crystal, system, theory, remark, result
"free-standing α-Al2O3(11-20) slab (corundum, R-3c) with 10 cation layers", "indexing cell: 4.8 × 4.8 × 13.0 Å, adsorbates: none", r2SCAN+rVV10, this method missed its lab check, "interlayer relaxation between cation layers 1 and 2 relative to the bulk (numbered from the surface, averaged over both faces) -0.8 %; interlayer relaxation between cation layers 2 and 3 relative to the bulk (numbered from the surface, averaged over both faces) 0.2 %; interlayer relaxation between cation layers 3 and 4 relative to the bulk (numbered from the surface, averaged over both faces) -0.1 %; interlayer relaxation between cation layers 4 and 5 relative to the bulk (numbered from the surface, averaged over both faces) -0.1 %; interlayer relaxation between cation layers 5 and 6 relative to the bulk (numbered from the surface, averaged over both faces) -0.1 %"
a free-standing (111) film of 5 cation layers cut from monoclinic (P21/c) HfO2, with 4 × (O replaced by NH) on each face per 49 Å² cell, r2SCAN+rVV10, not checked against measurements, "interlayer relaxation between cation layers 1 and 2 relative to the bulk (numbered from the surface, averaged over both faces) -1.4 %; interlayer relaxation between cation layers 2 and 3 relative to the bulk (numbered from the surface, averaged over both faces) 0.0 %"
a free-standing (001) film of 8 cation layers cut from tetragonal (P42/nmc) ZrO2, "indexed on a 3.6 × 3.6 × 5.2 Å cell, in-plane lattice relaxed, with areas as cut, bare", r2SCAN+rVV10, "this method missed its lab check; the film left that phase as it relaxed, and what it became depends on the search", "interlayer relaxation between cation layers 1 and 2 relative to the bulk (numbered from the surface, averaged over both faces) -4.6 %; interlayer relaxation between cation layers 2 and 3 relative to the bulk (numbered from the surface, averaged over both faces) 5.6 %; interlayer relaxation between cation layers 3 and 4 relative to the bulk (numbered from the surface, averaged over both faces) -5.2 %; interlayer relaxation between cation layers 4 and 5 relative to the bulk (numbered from the surface, averaged over both faces) 5.2 %"
"freestanding Hf0.5Zr0.5O2 membrane with (100) faces and 8 cation layers, derived from the tetragonal P42/nmc polymorph", "Miller indices referred to a 3.6 × 3.6 × 5.2 Å cell, alternating Hf and Zr planes, under +3% biaxial strain, clean surfaces", r2SCAN+rVV10, this method missed its lab check; it may have no barrier to the lower form; only metastable, "interlayer relaxation between cation layers 1 and 2 relative to the bulk (numbered from the surface, averaged over both faces) -10.8 %; interlayer relaxation between cation layers 2 and 3 relative to the bulk (numbered from the surface, averaged over both faces) 2.8 %; interlayer relaxation between cation layers 3 and 4 relative to the bulk (numbered from the surface, averaged over both faces) -4.1 %; interlayer relaxation between cation layers 4 and 5 relative to the bulk (numbered from the surface, averaged over both faces) 4.1 %"
"freestanding (0001)-oriented film of wurtzite GaN (P63mc, 3 cation layers thick)", "bare, faces named by its polarization as cut", r2SCAN+rVV10, "this method missed its lab check; the film left that phase as it relaxed, and what it became depends on the search", expansion (+) or contraction (−) of the 1–2 cation layer spacing relative to bulk (numbering starts at the face the polarization points toward) -5.4 %; expansion (+) or contraction (−) of the 2–3 cation layer spacing relative to bulk (numbering starts at the face the polarization points toward) -5.4 %
4-cation-layer rutile (P42/mnm) TiO2(110) slab in vacuum, 2 adsorbed HF per face in a 2×1 cell (38 Å²), r2SCAN+rVV10, not checked against measurements, "interlayer relaxation between cation layers 1 and 2 relative to the bulk (numbered from the surface, averaged over both faces) 0.5 %; interlayer relaxation between cation layers 2 and 3 relative to the bulk (numbered from the surface, averaged over both faces) 0.8 %"
free-standing (100) film of 2 cation layers cut from body-centred tetragonal (P42/mnm) ZnO, "indexing cell: 5.5 × 5.5 × 3.3 Å, adsorbates: none", r2SCAN+rVV10, this method missed its lab check, "interlayer relaxation between cation layers 1 and 2 relative to the bulk (numbered from the surface, averaged over both faces) -10.9 %"
free-standing (10-11) film of 8 cation layers cut from hexagonal (P-3m1) La2O3, "indexing cell: 3.9 × 3.9 × 6.1 Å, adsorbates: none", r2SCAN+rVV10, this method missed its lab check, "interlayer relaxation between cation layers 1 and 2 relative to the bulk (numbered from the surface, averaged over both faces) 1.1 %; interlayer relaxation between cation layers 2 and 3 relative to the bulk (numbered from the surface, averaged over both faces) -1.3 %; interlayer relaxation between cation layers 3 and 4 relative to the bulk (numbered from the surface, averaged over both faces) -0.8 %; interlayer relaxation between cation layers 4 and 5 relative to the bulk (numbered from the surface, averaged over both faces) 0.6 %"
isolated MgO(110) slab of 5 cation planes built from the B1 (Fm-3m) phase, zero adsorbate coverage, r2SCAN+rVV10, this method missed its lab check, "interlayer relaxation between cation layers 1 and 2 relative to the bulk (numbered from the surface, averaged over both faces) -12.3 %; interlayer relaxation between cation layers 2 and 3 relative to the bulk (numbered from the surface, averaged over both faces) 4.1 %"
isolated AlN(110) slab of 9 cation planes built from the B1 (Fm-3m) phase, zero adsorbate coverage, r2SCAN+rVV10, this method missed its lab check, "interlayer relaxation between cation layers 1 and 2 relative to the bulk (numbered from the surface, averaged over both faces) -15.6 %; interlayer relaxation between cation layers 2 and 3 relative to the bulk (numbered from the surface, averaged over both faces) 8.8 %; interlayer relaxation between cation layers 3 and 4 relative to the bulk (numbered from the surface, averaged over both faces) -3.2 %; interlayer relaxation between cation layers 4 and 5 relative to the bulk (numbered from the surface, averaged over both faces) 0.9 %"